Simulation summary

Within r2SCAN+rVV10, ordered Sb2Se2.25S0.75 (P-1) is found to have a Sb a-axis RMS displacement at 298 K of 0.123 Å, a √⟨u_b²⟩ of Sb at 298 K of 0.147 Å, a square root of the c-axis mean-square displacement (MSD) of Sb at 298 K of 0.130 Å, a Se a-axis RMS displacement at 298 K of 0.115 Å, a √⟨u_b²⟩ of Se at 298 K of 0.119 Å and a square root of the c-axis mean-square displacement (MSD) of Se at 298 K of 0.124 Å.
Within r²SCAN, YCu2Ge2 (I4/mmm) is found to have a square root of the c-axis mean-square displacement (MSD) of Y at 298 K of 0.090 Å, a u_rms of Y perpendicular to c at 298 K of 0.074 Å, a square root of the c-axis mean-square displacement (MSD) of Cu at 298 K of 0.092 Å, a u_rms of Cu perpendicular to c at 298 K of 0.099 Å, a square root of the c-axis mean-square displacement (MSD) of Ge at 298 K of 0.079 Å and a u_rms of Ge perpendicular to c at 298 K of 0.084 Å.
Ba3NbP3O (Pnma) was studied in r2SCAN+rVV10, where its P a-axis RMS displacement at 298 K equals 0.114 Å, its √⟨u_b²⟩ of P at 298 K equals 0.113 Å, its square root of the c-axis mean-square displacement (MSD) of P at 298 K equals 0.112 Å, its O a-axis RMS displacement at 298 K equals 0.092 Å, its √⟨u_b²⟩ of O at 298 K equals 0.107 Å and its square root of the c-axis mean-square displacement (MSD) of O at 298 K equals 0.109 Å.
Ba3Si4 (P42/mnm) was studied in r²SCAN, where its square root of the c-axis mean-square displacement (MSD) of Ba at 298 K equals 0.115 Å, its u_rms of Ba perpendicular to c at 298 K equals 0.112 Å, its square root of the c-axis mean-square displacement (MSD) of Si at 298 K equals 0.112 Å and its u_rms of Si perpendicular to c at 298 K equals 0.112 Å.
W5Si3 (I4/mcm) was studied in r²SCAN, where its square root of the c-axis mean-square displacement (MSD) of W at 298 K equals 0.056 Å, its u_rms of W perpendicular to c at 298 K equals 0.053 Å, its square root of the c-axis mean-square displacement (MSD) of Si at 298 K equals 0.076 Å and its u_rms of Si perpendicular to c at 298 K equals 0.057 Å.
Within r2SCAN+rVV10, BaMgMnTe3 (Cmcm) is found to have a Mn a-axis RMS displacement at 298 K of 0.112 Å, a √⟨u_b²⟩ of Mn at 298 K of 0.120 Å, a square root of the c-axis mean-square displacement (MSD) of Mn at 298 K of 0.132 Å, a Te a-axis RMS displacement at 298 K of 0.114 Å, a √⟨u_b²⟩ of Te at 298 K of 0.119 Å and a square root of the c-axis mean-square displacement (MSD) of Te at 298 K of 0.114 Å.
Within r2SCAN+U, ZnFeP2O7 (P-1) is found to have a Zn a-axis RMS displacement at 298 K of 0.089 Å, a √⟨u_b²⟩ of Zn at 298 K of 0.074 Å, a square root of the c-axis mean-square displacement (MSD) of Zn at 298 K of 0.096 Å, a Fe a-axis RMS displacement at 298 K of 0.086 Å, a √⟨u_b²⟩ of Fe at 298 K of 0.076 Å and a square root of the c-axis mean-square displacement (MSD) of Fe at 298 K of 0.096 Å.
Within r²SCAN, Sc2P3N7 (P-421m) is found to have a square root of the c-axis mean-square displacement (MSD) of Sc at 298 K of 0.066 Å, a u_rms of Sc perpendicular to c at 298 K of 0.069 Å, a square root of the c-axis mean-square displacement (MSD) of P at 298 K of 0.052 Å, a u_rms of P perpendicular to c at 298 K of 0.051 Å, a square root of the c-axis mean-square displacement (MSD) of N at 298 K of 0.063 Å and a u_rms of N perpendicular to c at 298 K of 0.072 Å.
Ni3PtSi4 (P21/m) was studied in r²SCAN, where its Ni a-axis RMS displacement at 298 K equals 0.065 Å, its √⟨u_b²⟩ of Ni at 298 K equals 0.076 Å, its square root of the c-axis mean-square displacement (MSD) of Ni at 298 K equals 0.067 Å, its Pt a-axis RMS displacement at 298 K equals 0.058 Å, its √⟨u_b²⟩ of Pt at 298 K equals 0.069 Å and its square root of the c-axis mean-square displacement (MSD) of Pt at 298 K equals 0.059 Å.
Within r2SCAN+U, Ba2TaVO6 (I4/mmm) is found to have a square root of the c-axis mean-square displacement (MSD) of Ba at 298 K of 0.071 Å, a u_rms of Ba perpendicular to c at 298 K of 0.071 Å, a square root of the c-axis mean-square displacement (MSD) of Ta at 298 K of 0.051 Å, a u_rms of Ta perpendicular to c at 298 K of 0.051 Å, a square root of the c-axis mean-square displacement (MSD) of V at 298 K of 0.056 Å and a u_rms of V perpendicular to c at 298 K of 0.057 Å.
Fe6O7F5 (C2) was studied in r2SCAN+U, where its Fe a-axis RMS displacement at 298 K equals 0.072 Å, its √⟨u_b²⟩ of Fe at 298 K equals 0.067 Å, its square root of the c-axis mean-square displacement (MSD) of Fe at 298 K equals 0.078 Å, its O a-axis RMS displacement at 298 K equals 0.086 Å, its √⟨u_b²⟩ of O at 298 K equals 0.075 Å and its square root of the c-axis mean-square displacement (MSD) of O at 298 K equals 0.091 Å.
stannite Cu2CoSnS4 was studied in r²SCAN, where its square root of the c-axis mean-square displacement (MSD) of S at 298 K equals 0.091 Å and its u_rms of S perpendicular to c at 298 K equals 0.095 Å.